| crystal | symmetry | theory | result |
|---|---|---|---|
| tetragonal Mo1 Nb1 Ru1 | P4/nmm | r²SCAN | Nb 4d projected DOS at the Fermi level (states/eV per Nb atom) 0.45; Mo 4d projected DOS at the Fermi level (states/eV per Mo atom) 0.35; Ru 4d projected DOS at the Fermi level (states/eV per Ru atom) 0.92 |
| C15 LuRh₂ | - | r²SCAN | Lu 5d projected DOS at the Fermi level (states/eV per Lu atom) 0.35; Lu 4f projected DOS at the Fermi level (states/eV per Lu atom) 0.001; Rh 4d projected DOS at the Fermi level (states/eV per Rh atom) 0.52 |
| hexagonal Ag2 Ca1 In1 | P6₃/mmc | r²SCAN | Ca 3d projected DOS at the Fermi level (states/eV per Ca atom) 0.34; Ag 4d projected DOS at the Fermi level (states/eV per Ag atom) 0.037; In 5s projected DOS at the Fermi level (states/eV per In atom) 0.044; In 5p projected DOS at the Fermi level (states/eV per In atom) 0.71 |
| rhombohedral Fe4 Ga1 Ge3 | R3 | r²SCAN | Fe 3d projected DOS at the Fermi level (states/eV per Fe atom) 0.72; Ga 4s projected DOS at the Fermi level (states/eV per Ga atom) 0.038; Ga 4p projected DOS at the Fermi level (states/eV per Ga atom) 0.10; Ge 4s projected DOS at the Fermi level (states/eV per Ge atom) 0.040; Ge 4p projected DOS at the Fermi level (states/eV per Ge atom) 0.12 |
| hexagonal Cu3 Ga2 La1 | P6₃/mmc | r²SCAN | La 5d projected DOS at the Fermi level (states/eV per La atom) 0.85; La 4f projected DOS at the Fermi level (states/eV per La atom) 0.080; Cu 3d projected DOS at the Fermi level (states/eV per Cu atom) 0.11; Ga 4s projected DOS at the Fermi level (states/eV per Ga atom) 0.041; Ga 4p projected DOS at the Fermi level (states/eV per Ga atom) 0.47 |
| monoclinic Ga5 Pt2 Sc4 | P2/m | r²SCAN | Sc 3d projected DOS at the Fermi level (states/eV per Sc atom) 0.68; Pt 5d projected DOS at the Fermi level (states/eV per Pt atom) 0.13; Ga 4s projected DOS at the Fermi level (states/eV per Ga atom) 0.034; Ga 4p projected DOS at the Fermi level (states/eV per Ga atom) 0.35 |
| monoclinic Cu1 La3 Pd2 | P2₁/m | r²SCAN | La 5d projected DOS at the Fermi level (states/eV per La atom) 1.04; La 4f projected DOS at the Fermi level (states/eV per La atom) 0.093; Pd 4d projected DOS at the Fermi level (states/eV per Pd atom) 0.11; Cu 3d projected DOS at the Fermi level (states/eV per Cu atom) 0.070 |
| tetragonal Al4 Ga1 Rh1 Y1 | P4/mmm | r²SCAN | Y 4d projected DOS at the Fermi level (states/eV per Y atom) 0.40; Rh 4d projected DOS at the Fermi level (states/eV per Rh atom) 0.22; Ga 4s projected DOS at the Fermi level (states/eV per Ga atom) 0.007; Ga 4p projected DOS at the Fermi level (states/eV per Ga atom) 0.18; Al 3p projected DOS at the Fermi level (states/eV per Al atom) 0.19 |
| tetragonal Ca3 Rh4 Zr1 | P4/mmm | r²SCAN | Ca 3d projected DOS at the Fermi level (states/eV per Ca atom) 0.16; Zr 4d projected DOS at the Fermi level (states/eV per Zr atom) 0.34; Rh 4d projected DOS at the Fermi level (states/eV per Rh atom) 0.35 |
| trigonal Fe1 K3 O9 Os2 | P-3m1 | r²SCAN+U | Fe 3d projected DOS at the Fermi level (states/eV per Fe atom) 0.075; Os 5d projected DOS at the Fermi level (states/eV per Os atom) 1.11; O 2p projected DOS at the Fermi level (states/eV per O atom) 0.28 |
| trigonal Ba3 O9 Sn2 Y1 | P-3m1 | r²SCAN | Ba 5d projected DOS at the Fermi level (states/eV per Ba atom) 0.034; Y 4d projected DOS at the Fermi level (states/eV per Y atom) 0.010; Sn 5s projected DOS at the Fermi level (states/eV per Sn atom) 0.00; Sn 5p projected DOS at the Fermi level (states/eV per Sn atom) 0.006; O 2p projected DOS at the Fermi level (states/eV per O atom) 0.63 |
| trigonal Ni1 Pd2 Zn3 | P-3m1 | r²SCAN | Ni 3d projected DOS at the Fermi level (states/eV per Ni atom) 0.89; Pd 4d projected DOS at the Fermi level (states/eV per Pd atom) 0.29; Zn 3d projected DOS at the Fermi level (states/eV per Zn atom) 0.008 |
| orthorhombic Ge5 Ru3 Tm2 | Ibam | r²SCAN | Tm 5d projected DOS at the Fermi level (states/eV per Tm atom) 0.12; Ru 4d projected DOS at the Fermi level (states/eV per Ru atom) 0.21; Ge 4s projected DOS at the Fermi level (states/eV per Ge atom) 0.011; Ge 4p projected DOS at the Fermi level (states/eV per Ge atom) 0.087 |
| monoclinic C1 O1 Zr2 | C2/c | r²SCAN | Zr 4d projected DOS at the Fermi level (states/eV per Zr atom) 0.49; C 2p projected DOS at the Fermi level (states/eV per C atom) 0.080; O 2p projected DOS at the Fermi level (states/eV per O atom) 0.078 |
| monoclinic As4 Ca2 Sc1 Zr1 | P2/m | r²SCAN | Ca 3d projected DOS at the Fermi level (states/eV per Ca atom) 0.13; Sc 3d projected DOS at the Fermi level (states/eV per Sc atom) 0.15; Zr 4d projected DOS at the Fermi level (states/eV per Zr atom) 0.17; As 4s projected DOS at the Fermi level (states/eV per As atom) 0.004; As 4p projected DOS at the Fermi level (states/eV per As atom) 0.42 |
| monoclinic Am1 B2 Ba2 O6 | C2/m | r²SCAN | Ba 5d projected DOS at the Fermi level (states/eV per Ba atom) 0.014; Am 6d projected DOS at the Fermi level (states/eV per Am atom) 0.013; Am 5f projected DOS at the Fermi level (states/eV per Am atom) 0.78; B 2p projected DOS at the Fermi level (states/eV per B atom) 0.002; O 2p projected DOS at the Fermi level (states/eV per O atom) 0.008 |
| triclinic Au7 In3 | P-1 | r²SCAN | Au 5d projected DOS at the Fermi level (states/eV per Au atom) 0.082; In 5s projected DOS at the Fermi level (states/eV per In atom) 0.13; In 5p projected DOS at the Fermi level (states/eV per In atom) 0.36 |
| Sr2Pd4AgGa3 | P-4m2 | r²SCAN | Sr 4d projected DOS at the Fermi level (states/eV per Sr atom) 0.42; Pd 4d projected DOS at the Fermi level (states/eV per Pd atom) 0.25; Ag 4d projected DOS at the Fermi level (states/eV per Ag atom) 0.058; Ga 4s projected DOS at the Fermi level (states/eV per Ga atom) 0.073; Ga 4p projected DOS at the Fermi level (states/eV per Ga atom) 0.65 |
| monoclinic Bi1 La6 Se3 Sn2 | C2/m | r²SCAN+rVV10 | Se 4p projected DOS at the Fermi level (states/eV per Se atom) 0.041 |
| rhombohedral Ir6 La12 Ru1 | R-3 | r²SCAN | La 5d projected DOS at the Fermi level (states/eV per La atom) 0.56; La 4f projected DOS at the Fermi level (states/eV per La atom) 0.044; Ru 4d projected DOS at the Fermi level (states/eV per Ru atom) 0.094; Ir 5d projected DOS at the Fermi level (states/eV per Ir atom) 0.098 |
| monoclinic Ag1 Ga1 Sr2 | P2₁/m | r²SCAN | Sr 4d projected DOS at the Fermi level (states/eV per Sr atom) 0.43; Ag 4d projected DOS at the Fermi level (states/eV per Ag atom) 0.050; Ga 4s projected DOS at the Fermi level (states/eV per Ga atom) 0.020; Ga 4p projected DOS at the Fermi level (states/eV per Ga atom) 0.97 |
| cubic Bi1 Mg1 Ni4 | F-43m | r²SCAN | Ni 3d projected DOS at the Fermi level (states/eV per Ni atom) 0.91; Bi 6s projected DOS at the Fermi level (states/eV per Bi atom) 0.029; Bi 6p projected DOS at the Fermi level (states/eV per Bi atom) 0.55 |
| orthorhombic Ag2 Au4 Ga1 | Cmmm | r²SCAN | Ag 4d projected DOS at the Fermi level (states/eV per Ag atom) 0.046; Au 5d projected DOS at the Fermi level (states/eV per Au atom) 0.098; Ga 4s projected DOS at the Fermi level (states/eV per Ga atom) 0.066; Ga 4p projected DOS at the Fermi level (states/eV per Ga atom) 0.56 |
| orthorhombic Ga1 V12 Zn3 | Pmmm | r²SCAN | V 3d projected DOS at the Fermi level (states/eV per V atom) 1.13; Zn 3d projected DOS at the Fermi level (states/eV per Zn atom) 0.037; Ga 4s projected DOS at the Fermi level (states/eV per Ga atom) 0.026; Ga 4p projected DOS at the Fermi level (states/eV per Ga atom) 0.21 |
| orthorhombic Ag4 Ge4 Sc3 | Immm | r²SCAN | Sc 3d projected DOS at the Fermi level (states/eV per Sc atom) 0.55; Ag 4d projected DOS at the Fermi level (states/eV per Ag atom) 0.056; Ge 4s projected DOS at the Fermi level (states/eV per Ge atom) 0.018; Ge 4p projected DOS at the Fermi level (states/eV per Ge atom) 0.18 |
| orthorhombic Ba4 Cu1 Si20 Zn2 | Ama2 | r²SCAN | Ba 5d projected DOS at the Fermi level (states/eV per Ba atom) 0.29; Cu 3d projected DOS at the Fermi level (states/eV per Cu atom) 0.053; Zn 3d projected DOS at the Fermi level (states/eV per Zn atom) 0.007; Si 3p projected DOS at the Fermi level (states/eV per Si atom) 0.13 |
| tetragonal C2 La1 Mn1 Ni1 | I-4m2 | r²SCAN | La 5d projected DOS at the Fermi level (states/eV per La atom) 0.55; La 4f projected DOS at the Fermi level (states/eV per La atom) 0.099; Mn 3d projected DOS at the Fermi level (states/eV per Mn atom) 0.81; Ni 3d projected DOS at the Fermi level (states/eV per Ni atom) 0.22; C 2p projected DOS at the Fermi level (states/eV per C atom) 0.13 |
| orthorhombic Co7 Fe1 | Immm | r²SCAN | Fe 3d projected DOS at the Fermi level (states/eV per Fe atom) 0.38; Co 3d projected DOS at the Fermi level (states/eV per Co atom) 0.77 |
| polarite (Pd₂PbBi) | - | r²SCAN | Pd 4d projected DOS at the Fermi level (states/eV per Pd atom) 0.21; Pb 6s projected DOS at the Fermi level (states/eV per Pb atom) 0.055; Pb 6p projected DOS at the Fermi level (states/eV per Pb atom) 0.37; Bi 6s projected DOS at the Fermi level (states/eV per Bi atom) 0.054; Bi 6p projected DOS at the Fermi level (states/eV per Bi atom) 0.44 |
| pyrite-type silicon diphosphide | - | r²SCAN | Si 3p projected DOS at the Fermi level (states/eV per Si atom) 0.013; P 3p projected DOS at the Fermi level (states/eV per P atom) 0.13 |
| tetragonal Al1 C1 Cr1 Y2 | P4/mmm | r²SCAN | Y 4d projected DOS at the Fermi level (states/eV per Y atom) 0.43; Cr 3d projected DOS at the Fermi level (states/eV per Cr atom) 0.37; Al 3p projected DOS at the Fermi level (states/eV per Al atom) 0.24; C 2p projected DOS at the Fermi level (states/eV per C atom) 0.10 |
| orthorhombic Au1 In5 Y6 | Cmmm | r²SCAN | Y 4d projected DOS at the Fermi level (states/eV per Y atom) 1.01; Au 5d projected DOS at the Fermi level (states/eV per Au atom) 0.23; In 5s projected DOS at the Fermi level (states/eV per In atom) 0.038; In 5p projected DOS at the Fermi level (states/eV per In atom) 0.25 |